formula & symmetry & system & functional & remark & result \\
\hline
amorphous ternary oxide containing indium and zinc in a mole ratio of 5 to 1 & - & O atom (bonded to 3 In; 3.16 Å from the defect) at interstitial H (charge +1; as a hydroxyl; nearest metals In at 2.6 Å, In at 2.8 Å, In at 2.9 Å, In at 2.9 Å and In at 3.1 Å) & r²SCAN & not checked against measurements; a learned potential made the glass; without the cell's charged background, about 0.2 eV higher per unit of positive charge; with the core hole its sign may differ & ΔE$_{B}$(O 1s, initial state) with respect to the pristine-film O average -0.07 eV; initial-state contribution to the O 1s binding energy shift, referenced to the same atom with no defect present 0.42 eV \\
HfZrO$_{4}$ & #7 & Zn substituting for Hf, polar orthorhombic phase, alternating Hf/Zr (001) layers, charge state -1, S = 1/2, approximately C1 symmetry & PBEsol on HSE06 geometries & this charge is never the stable one & net spin magnetization summed over all Hf sites -0.01 electrons; net spin magnetization summed over all O sites 1.02 electrons; net spin magnetization summed over all Zn sites 0.01 electrons; net spin magnetization summed over all Zr sites -0.02 electrons \\
Si2CN4 & Aea2 & Ir on Si's site & DD-RSH-CAM & - & d$_{NN}$(Ir–N) at q = +2 1.81 Å; displacement of Ir from the lattice site in charge state +2 0.18 Å; d$_{NN}$(Ir–N) at q = +1 1.81 Å; displacement of Ir from the lattice site in charge state +1 0.24 Å; d$_{NN}$(Ir–N) at q = 0 1.90 Å; displacement of Ir from the lattice site in charge state 0 0.33 Å \\
baddeleyite (ZrO$_{2}$) & - & defect pair of Ge substituting for Zr and N substituting for O, charge +3, on the O site with 3 Zr at 2.05 to 2.16 Å, atom: N with 2 O at 1.40 to 1.45 Å, 1 Ge at 1.89 Å and 1 Zr at 2.50 Å, part of the defect & r²SCAN & - & ground-state Bader charge of N -0.20 e \\
the aqueous cleavage of the Si-Ge bond of SiF3-Ge(GeH3)3 (a cluster model of SiGe) by HF & - & 3 further explicit waters, etchant at 1 mol/L, associative path & ωB97M-V/SMD//B3LYP-D4 & this method missed its lab check; in ωB97M-V/SMD it lies below a neighboring minimum, so is no barrier from that side & Gibbs energy of activation for TS1 measured from the separated reactants (Si-F formation and H transfer, 25 °C) 30.8 kJ/mol \\
V$_{2}$N & #162 & vacancy-mediated Au diffusion, occupying the V lattice site, associated with a missing V atom & r²SCAN & - & Bader charge on Au at the saddle point -0.70 e; μ(Au) at the transition state 0.01 μB; saddle-point relaxation volume 7.6 Å³; minimum Au-N distance at the transition state 2.15 Å; minimum Au-V distance at the transition state 2.59 Å \\
amorphous In-Ga-Zn-O (In:Ga:Zn = 3:2:1) & - & In atom (bonded to 6 O at 2.08 to 2.47 Å), quenched, defect-free, sample ID 7 & HSE06 on r²SCAN geometries & such values missed their lab check, which had only other elements; a learned potential made the glass & nuclear quadrupole interaction constant C_Q(¹¹⁵In) 241 MHz \\
gas-phase dissociative ionization e⁻ + SbMe2Ph → SbMe2 + Ph⁺ + 2 e⁻ & - & - & r²SCAN-D4//ωB97X-D3(BJ) & not checked against measurements & thermochemical threshold at 0 K 10.94 eV \\
NiCl$_{2}$(10-14) with one added NiCl$_{2}$ unit & - & reaction Ni* + Cl* + H2(g) → NiH* + HCl(g) at the added Ni atom (originally bonded to 4 Cl), surface area of 1.44 nm² per cell & HSE06-D3(BJ)//r²SCAN+rVV10 & not checked against measurements; another spin state is close in energy; its electronic state is in doubt & reaction energy of the ligand's uptake 1.47 eV \\
wet-etch step in which aqueous OH⁻ breaks the In-N bond of the InN cluster model InCl$_{2}$(H$_{2}$O)-NHIn(OH)$_{2}$(H$_{2}$O) & - & hydrolytic pathway, 1 M etchant, 3 added explicit waters & r²SCAN-D4/SMD//B3LYP-D4 & this method missed its lab check; the change with temperature is unreliable; the metal has fewer neighbors than in many solids, so may react far more easily than its film; the metal may hold too few waters; ωB97M-V's barriers on metals are below measured ones; forms with a further bridge, which can be much lower, were left out & log₁₀(k$_{TST}$/s⁻¹) per bond (80 °C, [etchant] = 1 M) 4.5 \\
amorphous ternary oxide containing indium and zinc in a mole ratio of 2 to 1 & - & O atom (bonded to 4 In; to 3 In without the defect; 2.52 Å from the defect) at an O vacancy holding two H (charge 0; as two H on metals; the missing O was bonded to 3 In and 1 Zn; nearest metals In at 2.0 Å, In at 2.1 Å, In at 2.4 Å, Zn at 2.7 Å and In at 3.3 Å) & LAK on r²SCAN geometries & such values missed their lab check; a learned potential made the glass & ¹⁷O quadrupole coupling C_Q (eQV_zz/h) 2.54 MHz \\
SiH$_{2}$Cl–H bond-breaking step SiH$_{3}$Cl* → SiH$_{2}$Cl* + H* on Si-terminated Mo$_{3}$Si(110) with 3.7 N(CH$_{3}$)$_{2}$ nm⁻² preadsorbed & - & in-plane cell area 1.35 nm² & optB88-vdW//rev-vdW-DF2 & not checked against measurements; an adsorbed state may be short-lived; the layer rearranges into a higher form than its reference, and a lower one may exist; the search may have missed a lower arrangement of the layer & energy change of the surface reaction, each species adsorbed on its own 0.20 eV \\